DFT results

formula & symmetry & functional & shear elastic modulus [GPa] & E [GPa] \\
\hline
TmPdSn & P$\bar{6}$2m, hexagonal & r²SCAN & 47 & 124 \\
YNiH3 & Cmcm & r²SCAN & 64 & 159 \\
Na$_{2}$C$_{2}$O$_{4}$ & P2$_{1}$/c, monoclinic & r²SCAN+rVV10 & 20 & 53 \\
Cr$_{5}$O$_{12}$ & Pbcn, orthorhombic & r²SCAN+U & 51 & 122 \\
Rb2LiVS4 & Fddd & r²SCAN+rVV10 & 10 & 25 \\
Ti2NbB4 & Immm & r²SCAN & 225 & 519 \\
KSnO$_{2}$ & P$\bar{1}$, triclinic & r²SCAN & 20 & 51 \\
Mn$_{4}$Al$_{11}$ & P$\bar{1}$, triclinic & r²SCAN & 79 & 184 \\
YAsTe & Pnma, orthorhombic & r²SCAN & 46 & 112 \\
V$_{3}$O$_{6}$(AsO$_{4}$) & P$\bar{4}$, tetragonal & r²SCAN+U & 34 & 79 \\
V$_{2}$OF$_{5}$ & P1, triclinic & r²SCAN+U & 43 & 86 \\
GaSiO3 & P-31m & r²SCAN & 79.6 & 205 \\
RbLiTe & P4/nmm, tetragonal & r²SCAN+rVV10 & 11 & 29 \\
Au$_{5}$Tl & P6/mmm, hexagonal & r²SCAN & 12 & 35 \\
wurtzite CuI & P6$_{3}$mc, hexagonal & r²SCAN & 16 & 42 \\
LiPbCl3 & Cmcm & r²SCAN+rVV10 & 19 & 48 \\
Cu$_{2}$ZnSiTe$_{4}$ & I$\bar{4}$, tetragonal & r²SCAN+rVV10 & 28.3 & 73.3 \\
B1 BaS & - & r²SCAN & 26 & 65 \\
CuAu-ordered CuInS2 & P-4m2 & r²SCAN & 27 & 73 \\
HgCd$_{3}$Te$_{4}$ & I$\bar{4}$2m, tetragonal & r²SCAN+rVV10 & 14 & 37 \\
AgAlGeTe$_{4}$ & I$\bar{4}$, tetragonal & r²SCAN & 17 & 43 \\
SbClOF$_{8}$ & Pna2$_{1}$, orthorhombic & r²SCAN+rVV10 & 7 & 19 \\
chalcopyrite ZnGeAs$_{2}$ & - & r²SCAN & 44 & 109.1 \\
LiBH$_{3}$ & C2/m, monoclinic & r²SCAN+rVV10 & 22 & 55 \\